First-principles data

rhombohedral CsGeCl3 was studied in HSEsol, where its calculated smallest valence-to-conduction band separation at the same k-point equals 2.57 eV.
vacancy-ordered double perovskite Cs2SnBr6 was studied in vdW-DF3-opt2, where its calculated smallest valence-to-conduction band separation at the same k-point equals 1.00 eV.